Calculated properties

Compound	Case	Functional	Remark	Nearest Ru neighbour distance from the Hf solute [angstrom]	Nearest Mo neighbour distance from the Hf solute [angstrom]	Bader charge of the Hf solute [e]	Volume of the Voronoi polyhedron around the Hf solute [Å^3]
Hf at the coincidence-site interface formed by joining Mo(110) to Ru(0001)	most stable site, one solute atom per 1.05 nm², matched at 15:16 surface cells, rotated by 24.7°, Ru strained by 3% and 0.9%	r2SCAN	an idealized interface, with no sites tried inside the Ru	2.62	2.78	1.35	16.7